Calculations on wurtzite-type AlN with zinc substituted on 8.33% and zirconium on 8.33% of the cation sites (unstressed single-domain crystal, disorder represented by a single Al40Zn4Zr4N48 quasirandom cell) with r²SCAN+rVV10 (remark: not checked against measurements) yield a piezoelectric constant e33 of 1.76 C/m², a piezoelectric constant e31 of -0.66 C/m², a piezoelectric constant e15 of -0.33 C/m² and a piezoelectric constant e31,f of a clamped film of -1.29 C/m².